DFT results

Cu6NiSc2 in C2/m, #12 was studied in PBEsol, where its density of states within about 0.2 eV of the Fermi energy equals 0.400 states/eV per atom.
a (11-20)-oriented IrSr2Zn surface in R3m, #160 (thickness t = 19.5 Å) was studied in HLE17, where its density of states within about 0.2 eV of the Fermi energy equals 0.635 states/eV per atom.